DFT results

compound & space group & case & method & mean κ_lat at room temperature obtained by solving the phonon Boltzmann equation with r2SCAN force constants [W/m-K] & r2SCAN BTE phonon thermal conductivity κ_ph in the direction of poorest heat conduction at room temperature [W/m-K] & max-to-min anisotropy ratio of the phonon thermal conductivity at room temperature from r²SCAN BTE calculations & mean relative phonon linewidth at room temperature (BTE, r2SCAN) [%] & r2SCAN BTE coherent share of κ_lat at room temperature [%] \\
\hline
BeTa2SiO8 & I-4m2 & temperature: 300 & Boltzmann equation in r2SCAN & 14.20 & 12.55 & 1.20 & 1.37 & 2.92 \\